Simulation summary

compound; symmetry; case; method; remark; work function [eV]
Cu2Sb; -; (001) film, about 12 Å thick, with Pb for the outermost Sb; PBEsol; -; 4.1
ReSTe; R3m, No. 160; two-dimensional crystal, 2-layer-thick film; PBE; doubtful; 4.6
BaFe2S3; Cmcm, No. 63; (110) slab, 6.6 Å slab; PBEsol; doubtful; 3.4
CoCuGeSi; Pmn21, No. 31; (010) slab, 11.3 Å slab; PBE; -; 4.7
CuAl; P4/mmm, No. 123; (110) slab, 10.3 Å slab; RPBE+D3; -; 4.4
AuCuSn2; Pnnm; (001) surface, 8.6 Å film; PBE+D3; -; 4.5
ThGe2; -; (001)-cut slab, roughly 10 Å in thickness, outermost Th sites occupied by Hf; r2SCAN; -; 4.3
Sc2VN3; -; (10-10)-cut slab, approx. thickness: 8 Å, orientation: {211} (parent cubic basis); rev-vdW-DF2; -; 3.3